First-principles data

vacancy-ordered double perovskite Rb2ZrCl6 [Fm-3m] / PBEsol / calculated widest gap near the Fermi level 3.534 eV / calculated gap between filled and empty levels 3.534 eV
Zr2TiGeO8 [I-4], Sb substituting for Ge, 1 in 4 / PBE0 / calculated widest gap near the Fermi level 3.173 eV / calculated gap between filled and empty levels 1.870 eV / net spin moment of the cell 1 μB / largest spin moment on one atom 0.181 μB
RbCrSe2 [P-3m1], iodine on the selenium site (I_Se), site fraction 1/18 / PBEsol / calculated widest gap near the Fermi level 0.681 eV / calculated gap between filled and empty levels 0.000 eV
Ca3Mg2Cu2P4 [P-3m1], neutral copper antisite on the phosphorus site (Cu_P) (7-fold site), supercell of 33 atoms / MN12-SX / calculated widest gap near the Fermi level 0.402 eV / calculated gap between filled and empty levels 0.402 eV
geikielite (magnesium titanate) [R-3], hafnium on the magnesium site (Hf_Mg), site fraction 1/8 / rSCAN / calculated widest gap near the Fermi level 3.611 eV / calculated gap between filled and empty levels 0.065 eV; vs experiment: undoped MgTiO3 (geikielite, R-3): band gap 3.7 eV
ZrSnSe4 [P21/m], gallium on the tin site (Ga_Sn), site fraction 1/6 / r2SCAN+D3(BJ) / calculated widest gap near the Fermi level 0.683 eV / calculated gap between filled and empty levels 0.000 eV
HfSn2PtSe8, antimony on the tin site (Sb_Sn) (site 2 of 2) in a sheet, site fraction 1/6 / HSE06 / calculated widest gap near the Fermi level 0.751 eV / calculated gap between filled and empty levels 0.000 eV
NiBi2F8, 2D sheet / PBEsol (remark: doubtful) / calculated widest gap near the Fermi level 0.938 eV
NaAgTl2F6 [R3], chlorine on the fluorine site (Cl_F) (2-fold site), site fraction 1/18 / optB88-vdW / calculated widest gap near the Fermi level 1.769 eV / calculated gap between filled and empty levels 1.769 eV
ilmenite cadmium metastannate [R-3], gold on the tin site (Au_Sn), site fraction 1/8 / HSE06 (remark: doubtful) / calculated widest gap near the Fermi level 1.688 eV; vs experiment: undoped CdSnO3 (ilmenite, R-3): band gap 3.07 eV
W2SnS4Se2, 2D sheet / LDA / calculated widest gap near the Fermi level 0.358 eV / calculated gap between filled and empty levels 0.358 eV
Pd3ZnO6 [Cmmm] / r2SCANh / calculated widest gap near the Fermi level 0.886 eV / calculated gap between filled and empty levels 0.886 eV